First-principles data

- methylated amorphous SiO2 with 2.8 Si-CH3/nm² and 1.4 OH/nm² (model of SiOCH), HfCl4 adsorbed, in-plane cell area 1.45 nm², pressure of the gas 10 Pa: transition-state theory on HSE06-D3(BJ)//r2SCAN+rVV10 (remark: not checked against measurements; one patch of a glass that a learned potential made; the slab may have a lower form) log10 θeq of the intact molecule at 250 °C, neglecting reactions -3.2
- a-Si3N4 with 4.3 NH2/nm² and 4.3 NH/nm², phenol adsorbed, in-plane cell area 1.16 nm², pressure of the gas 10 Pa: transition-state theory on ωB97M-V//r2SCAN+rVV10 (remark: not checked against measurements; one patch of a glass that a learned potential made; the slab has a lower form) log10 θeq of the intact molecule at 250 °C, neglecting reactions -3.8
- clean W(110) surface, NH3 adsorbed on a full inhibitor layer of acetic acid (bound by AcOH → C2H3O2* + ½ H2; 7.4 per nm²), in-plane cell area 1.48 nm², pressure of the gas 10 Pa: transition-state theory on r2SCAN+rVV10 (remark: this method missed its lab check on layers' densities and losses) log10 θeq of the intact molecule at 250 °C, neglecting reactions -7.8
- bare Ru(0001), (tert-butylimido)tris(dimethylamido)tantalum adsorbed on a full inhibitor layer of aniline (bound by aniline → C6H6N* + ½ H2; 1.9 per nm²), 1.57 nm² cell, gas at 10 Pa: transition-state theory on rev-vdW-DF2//r2SCAN+rVV10 (remark: not checked against measurements; with estimated vibrations) log10 θeq of the intact molecule at 250 °C, neglecting reactions -7.7